Simulation summary

| Formula | Symmetry | Theory | Remark | Result |
|---|---|---|---|---|
| rhombohedral CeEuN2 | R-3m | r²SCAN | - | abs. cross section per particle volume (small sphere in water, 400–700 nm) 11 μm²/μm³; abs. cross section per particle volume (small sphere in water, 700–1350 nm) 6.2 μm²/μm³ |
| Zr2CoCu | P21/m | r²SCAN | - | d ln M/d ln V 8.15; hydrostatic bulk modulus 123 GPa |
| delafossite AgO2Rh | R-3m | r²SCAN | - | shortest Rh–O distance 2.04 Å; shortest Ag–O distance 2.10 Å |
| monoclinic Br6LiNa5 | C2/m | r²SCAN+rVV10 | - | hull distance 7 meV atom⁻¹; E_coh 3.13 eV per atom; volumetric mass density 3.36 g/cc |
| monoclinic C26H28Cl2N4O2RuS2 | C2 | r²SCAN+rVV10 | - | shortest H–C distance 1.08 Å; shortest N–C distance 1.32 Å; NN C–C separation 1.39 Å; shortest O–S distance 1.49 Å; shortest C–Cl distance 1.74 Å; shortest N–Ru distance 2.08 Å |
| monoclinic AuSb2Se | C2/m | r²SCAN | - | Bader volume averaged over Au sites 24.2 Å³; Bader volume averaged over Sb sites 23.5 Å³; Bader volume averaged over Se sites 26.5 Å³ |
| monoclinic ordered In1.75Ga0.25Sn | C2/m | r²SCAN | - | shortest In–Ga distance 2.78 Å; shortest In–Sn distance 2.97 Å |
| orthorhombic TaTi2W | Imma | r²SCAN | - | V/N 17.0 Å³ per atom |
| Cs3Pm(PO4)2 | P-3m1 | HSE06 | 4f levels left out | computed minimum direct band gap 6.51 eV |
| Sc6As2TeSe3 | C2/m | r²SCAN | metallic, and in good metals electrons carry most of the heat | bulk modulus divided by modulus of rigidity 1.60; compressional wave velocity 5.40 km s⁻¹; transverse sound velocity 3.15 km s⁻¹; average speed of sound 3.50 km s⁻¹; TD 375 K; theoretical minimum κL 0.85 W/(m·K) |
| tetragonal Ba3Gd2O7 | I4/mmm | r²SCAN | - | Ba-5d N(EF) per eV per Ba atom 0.002; Gd-5d N(EF) per eV per Gd atom 0.019; Gd-4f N(EF) per eV per Gd atom 0.12; O-2p N(EF) per eV per O atom 0.15 |
| tetragonal AlLaOY2 | P4/mmm | r²SCAN | - | interband ε2 averaged over 800–2500 nm 19 |